First-principles data

Formula	System	Theory	Total spin-up minus spin-down population of the Si atoms [electrons]	Total spin-up minus spin-down population of the Tc atoms [electrons]
Si	substitutional Tc atom (Tc_Si), q = 0, S = 1/2, near-D2d symmetry	r2SCAN on HSE06 geometries	0.10	0.90